monoclinic sodium carbonate by DFT (PBE) (remark: doubtful: it includes the strain energy of another functional's geometry) -> E_f -1.74 eV atom⁻¹; vs experiment: formation enthalpy -1130.7 kJ/mol (298.15 K)
ilmenite-type magnesium metagermanate (space group No. 148) by RPBE (remark: doubtful: it includes the strain energy of another functional's geometry) -> E_f -1.89 eV atom⁻¹; vs experiment: MgGeO3 (phase not stated): formation enthalpy -1208.3 kJ/mol (298 K)
Hf2Zr2N3 (space group R3m) by DFT (PBE) -> E_f -1.46 eV atom⁻¹
ordered Zn0.75Cd0.25 (space group No. 44) by MACE-MPA-0 (machine-learned potential) -> E_f 0.07 eV atom⁻¹
Al6WO12 (space group R-3) by WC (remark: doubtful: it includes the strain energy of another functional's geometry) -> E_f -2.78 eV atom⁻¹
MgTiO3 (magnesium titanate) (space group No. 12) by DFT (PBE) -> E_f -2.93 eV atom⁻¹; vs experiment: MgTiO3 (geikelite, R-3): formation enthalpy -1572.8 kJ/mol (298.15 K)
TiVMo2O8 (space group No. 2) by r2SCAN+rVV10 (remark: doubtful: it includes the strain energy of another functional's geometry) -> E_f -2.51 eV atom⁻¹
Ag2CuSn (space group No. 11) by DFT (PBEsol) -> E_f 0.00 eV atom⁻¹
Ni3O4 (space group No. 227) by r2SCAN meta-GGA (remark: doubtful: it includes the strain energy of another functional's geometry) -> E_f -1.01 eV atom⁻¹
GaAlS3 (space group No. 8) by PET-OMAD-S (machine-learned potential) -> E_f -0.84 eV atom⁻¹
LaYRu6Si4 (space group No. 191) by DFT (PBEsol) -> E_f -0.65 eV atom⁻¹
Al6Te3SeS2, two-dimensional crystal by MACE-MPA-0 (machine-learned potential) -> E_f -0.56 eV atom⁻¹